{"formula": "TaNbN2", "sg": "Cmc21", "xc": "PET-OMat-S (machine-learned potential)", "remark": "without LO-TO splitting", "top zone-centre optical mode [1/cm]": 587}
{"formula": "ordered Ga0.5Al0.5As", "sg": "P3m1", "case": "neutral As vacancy (V(As)) (next to 1 Al and 3 Ga), 32-atom supercell at +2.4% (0001) epitaxial strain", "xc": "DFT-HSE06", "remark": "doubtful", "total magnetic moment per cell [μ_B]": 0.000, "maximum local spin moment [μ_B]": 0.000}